Task: estimate the HSE06 result for La₂Zr₂O₅S₂ (I4/mmm, tetragonal) (P = 6 GPa).
Answer: cell parameter a 3.977 angstrom, unit-cell parameter c 23.75 angstrom, volumetric mass density 5.342 g/cc, average distance from each atom to its closest neighbor 2.271 angstrom and mean distance between the sulfur site and the 14 closest atoms 3.153 angstrom

Task: estimate the HSE06 result for CaBi₂HfO₆ (R3, rhombohedral) (ε_biax = -2.4% in the (0001) plane).
Answer: cell parameter a 5.788 angstrom, unit-cell parameter c 15.22 angstrom, volumetric mass density 8.263 g/cc, average distance from each atom to its closest neighbor 2.139 angstrom, shortest Bi–neighbor distance in the first coordination shell 2.219 angstrom and longest Bi bond length in the first coordination shell 2.585 angstrom

Task: estimate the HSE06 result for In₃AlP₃Sb (Pmm2, orthorhombic).
Answer: cell parameter a 4.226 angstrom, lattice constant b 8.379 angstrom, unit-cell parameter c 5.967 angstrom, volumetric mass density 4.607 g/cc, average distance from each atom to its closest neighbor 2.499 angstrom and shortest In–neighbor distance in the first coordination shell 2.535 angstrom

Q: What does r2SCAN give for NbGeAs (I4mm, tetragonal)?
A: The cell parameter a is 3.404 angstrom, the unit-cell parameter c is 8.502 angstrom, the volumetric mass density is 8.108 g/cc and the average distance from each atom to its closest neighbor is 2.734 angstrom.

Task: estimate the r2SCAN result for TaNbWMo (F4̄3m, cubic).
Answer: cell parameter a 6.450 angstrom, volumetric mass density 13.71 g/cc and average distance from each atom to its closest neighbor 2.793 angstrom
When TaNbWMo (bcc, Im-3m) is measured, the density is 13.75 g/cm³ (as-cast, near-equiatomic).

Q: What does r2SCAN give for CaYPt₂ (Fm3̄m, cubic)?
A: The cell parameter a is 6.932 angstrom, the volumetric mass density is 10.35 g/cc and the average distance from each atom to its closest neighbor is 3.001 angstrom.

Task: estimate the r2SCAN result for Zr₃Ir₂RhAl₃ (P6̄2m, hexagonal).
Answer: cell parameter a 7.143 angstrom, unit-cell parameter c 3.513 angstrom, volumetric mass density 9.005 g/cc and average distance from each atom to its closest neighbor 2.655 angstrom

Q: What does r2SCAN give for Mg₂SnPbS₂Se₂ (Cm, monoclinic) (ε_[001] = +2%, uniaxial)?
A: The cell parameter a is 13.80 angstrom, the lattice constant b is 3.951 angstrom, the unit-cell parameter c is 6.927 angstrom, the volumetric mass density is 5.299 g/cc, the average distance from each atom to its closest neighbor is 2.700 angstrom and the shortest Pb–neighbor distance in the first coordination shell is 2.940 angstrom.